| Formula | Symmetry | Functional | Remark | Result |
|---|---|---|---|---|
| Tl3PrY2Te6 | C2/m | r2SCAN+rVV10 shifted to the HSE06 gap | 4f levels left out | computed onset above band gap 1.28 eV; onset of direct absorption at 10 per μm 2.77 eV; direct absorption at 589 nm 0.12 per μm; efficiency of an ideal solar cell 0.5 μm thick by direct absorption 6.2 % |
| LiInSnCl<sub>6</sub> (lithium indium tin chloride) | P-31c, No. 163 | r2SCAN+rVV10 | - | quadrupole coupling size (In) 9.40 MHz; highest NQR line (In) 1.57 MHz; field gradient Vzz (Sn) -0.55 ×10²¹ V/m²; field gradient's asymmetry (Sn) 0.00; field gradient Vzz (Cl) 11.9 ×10²¹ V/m²; field gradient's asymmetry (Cl) 0.66 |